Calculated properties

InGa3Al3Sb7 (space group R3m) | HSE03+SOC | me* 0.05 m_0
La3O4At (space group P4/mmm) | LC-ωPBE | strong-absorption edge at α = 10 × 10⁴ cm⁻¹ 9.806 eV | reflectivity R(λ = 589 nm) 7.764 % | refractive index at 589 nm 1.772 | imaginary refractive index (589 nm) 0.000 | refractive index at 193 nm 1.909 | imaginary refractive index (193 nm) 0.000
Ta5Co (space group P4/mmm) | MACE-MPA-0 (machine-learned potential) | bulk modulus 205 GPa
WAlO4 (space group Cmmm) | HSE06 (remark: doubtful: it includes the strain energy of another functional's geometry) | E_form -2.48 eV atom⁻¹